{"compound": "polar orthorhombic (Pca21) HfO2 with Lu on 6.25% of the cation sites and Ta on 6.25% of the cation sites", "system": "stress-free, one quasi-random Hf28Lu2Ta2O64 cell", "method": "LDA", "remark": "not checked against measurements", "mean optical permittivity": 5.20}
{"compound": "ZrO2 in the tetragonal P42/nmc structure with Mg replacing 3.12% of the cations, charge-balanced by vacancies on 1.56% of the O sites", "system": "film constrained in plane to the (111) net of the polar phase, biaxially strained by 0%, own lowest-energy orientation, alloy modeled by one Zr31MgO63 SQS", "method": "PBEsol", "remark": "not checked against measurements", "mean optical permittivity": 5.49}
{"compound": "P42/nmc HfO2 containing 6.25 cation% Si and non-compensating O vacancies on 1.56% of the O sublattice", "system": "fully relaxed Hf30Si2O63 supercell, one special quasi-random structure", "method": "r²SCAN", "remark": "not checked against measurements; the tetragonal cell is distorted, and is tetragonal only on average", "mean optical permittivity": 4.78}
{"compound": "polar orthorhombic (Pca21) ZrO2 with Bi on 12.5% of the cation sites and compensating vacancies on 3.12% of the O sites", "system": "stress-free, one quasi-random Zr28Bi4O62 cell", "method": "LDA", "remark": "not checked against measurements", "mean optical permittivity": 5.70}
{"compound": "monoclinic HfO2 of space group P21/c doped with Gd (6.25% of cation sites) and Si (3.12% of cation sites), compensated by vacancies on 1.56% of O sites", "system": "fully relaxed Hf29Gd2SiO63 supercell, one special quasi-random structure", "method": "r2SCAN+rVV10", "remark": "not checked against measurements", "mean optical permittivity": 4.47}
{"compound": "monoclinic HfO2 of space group P21/c doped with Gd (12.5% of cation sites) and Ge (6.25% of cation sites), compensated by vacancies on 3.12% of O sites", "system": "fully relaxed Hf26Gd4Ge2O62 supercell, one special quasi-random structure", "method": "HSE06", "remark": "not checked against measurements; a more distorted form of the stress-free monoclinic phase is lower", "mean optical permittivity": 4.14}
{"compound": "tetragonal (P42/nmc) HfO2 with Si on 6.25% of the cation sites", "system": "clamped to the polar phase's (001) plane at -1% biaxial strain, in its own lowest orientation, one quasi-random Hf30Si2O64 cell", "method": "PBEsol", "remark": "not checked against measurements; the tetragonal cell is distorted, and is tetragonal only on average", "mean optical permittivity": 5.02}
{"compound": "P42/nmc-phase HfO2 (tetragonal)", "system": "on a (001) polar-phase template at -1% epitaxial strain, each phase in its own minimum-energy orientation", "method": "LDA", "remark": "not checked against measurements", "mean optical permittivity": 5.22}